Calculated properties

When potassium hydrogen disilicate (KSi2O4(OH)) (C2/m) is calculated with r2SCAN meta-GGA, the electronic contribution to the dielectric constant is 2.26, the min. optical phonon freq. (Γ point) is 53 cm^-1 and the highest zone-centre vibrational frequency including the LO shift is 1940 cm^-1.
When phenakite (beryllium orthosilicate) is calculated with r2SCAN meta-GGA, the electronic contribution to the dielectric constant is 2.74.